Computed values

substitutional Gd_Zr defect at the (100) 180° domain wall of Pca2_1 ZrO2, with the tetragonal pattern kept and the polar layers in register, charge -1, defect at (0, 0, 0) of the non-polar parent's cell, one defect per 51 Å² of wall by PBEsol on r2SCAN+rVV10 geometries (remark: not checked against measurements; the fixed cell favours places midway through a step; uncorrected for its images' field, which can attract the wall) => defect binding energy at the domain wall, where positive values favor binding 0.073 eV
Sc-for-Ga substitution at the (11-20) 180° domain wall of wurtzite-structure GaN, the armchair inversion boundary, charge 0, one defect per 114 Å² of wall by r2SCAN+rVV10 (remark: not checked against measurements) => defect binding energy at the domain wall, where positive values favor binding 0.122 eV, magnitude of the energy change of the defect from one domain to the other 0.000 eV
Ce-for-Zn substitution at the (21-30) 180° domain wall of wurtzite-structure ZnO, an IDB* with a kink every 2½ cells, whose step moves those kinks, charge +2, one defect per 89 Å² of wall by PBEsol on r2SCAN+rVV10 geometries (remark: not checked against measurements; one structure has almost no gap; uncorrected for its images' field, which can attract the wall) => defect binding energy at the domain wall, where positive values favor binding 0.270 eV, magnitude of the energy change of the defect from one domain to the other 0.001 eV
substitutional P_Hf defect at the (010) 180° domain wall of Pca2_1 Hf0.5Zr0.5O2, with the tetragonal pattern reversed and the polar layers in register, which is locally Pbca, cations ordered in planes that alternate along c, charge +1, defect at (0, 0, 0) of the non-polar parent's cell, one defect per 53 Å² of wall by PBEsol on r2SCAN+rVV10 geometries (remark: not checked against measurements; the defect partly reverses its neighbours; uncorrected for its images' field, which can attract the wall) => defect binding energy at the domain wall, where positive values favor binding -0.036 eV, magnitude of the energy change of the defect from one domain to the other 0.000 eV
Fe_Ti–V_O defect complex at the 180° (110) domain wall in tetragonal PbTiO3, with a and b clamped to SrTiO3, charge +1, defect at (0.5, 0.5, 0.5) and (0.5, 0.5, 0) of the non-polar parent's cell, one defect per 91 Å² of wall by LDA on r2SCAN+rVV10 geometries (remark: not checked against measurements; the wall slides freely from some places; uncorrected for its images' field, which can attract the wall) => defect binding energy at the domain wall, where positive values favor binding 0.185 eV
wurtzite GaN, 180° DW, (11-20) wall plane, V_N at the wall, the armchair inversion boundary, charge +1, one defect per 114 Å² of wall by PBEsol on r2SCAN+rVV10 geometries (remark: not checked against measurements; uncorrected for its images' field, which can attract the wall) => defect binding energy at the domain wall, where positive values favor binding 0.282 eV, magnitude of the energy change of the defect from one domain to the other 0.000 eV
Fe in place of Zn at the 180° domain wall on (21-30) in wurtzite ZnO, an IDB* with a kink every 2½ cells, whose step moves those kinks, charge +1, one defect per 89 Å² of wall by r2SCAN+rVV10 (remark: not checked against measurements; uncorrected for its images' field, which can attract the wall) => defect binding energy at the domain wall, where positive values favor binding 0.078 eV, magnitude of the energy change of the defect from one domain to the other 0.000 eV
substitutional Zr_Hf defect at the (010) 180° domain wall of Pca2_1 Hf0.5Zr0.5O2, with the tetragonal pattern kept and the polar layers in register, cations ordered in planes that alternate along c, at -1% biaxial strain across the polar axis, charge 0, defect at (0, 0, 0) of the non-polar parent's cell, one defect per 53 Å² of wall by HSE06 on r2SCAN+rVV10 geometries (remark: not checked against measurements) => defect binding energy at the domain wall, where positive values favor binding 0.021 eV, magnitude of the energy change of the defect from one domain to the other 0.001 eV
Ti in place of Al at the 180° domain wall on (10-10) in wurtzite AlN, the zigzag inversion boundary IDB*, charge +1, one defect per 185 Å² of wall by LDA on r2SCAN+rVV10 geometries (remark: not checked against measurements; uncorrected for its images' field, which can attract the wall) => defect binding energy at the domain wall, where positive values favor binding 0.070 eV, magnitude of the energy change of the defect from one domain to the other 0.000 eV
Ce in place of Zr at the 180° domain wall on (010) in polar orthorhombic (Pca21) ZrO2, with the tetragonal pattern reversed and the polar layers in register, which is locally Pbca, charge 0, defect at (0, 0, 0) of the non-polar parent's cell, one defect per 54 Å² of wall by PBEsol on r2SCAN+rVV10 geometries (remark: not checked against measurements) => defect binding energy at the domain wall, where positive values favor binding 0.014 eV, magnitude of the energy change of the defect from one domain to the other 0.000 eV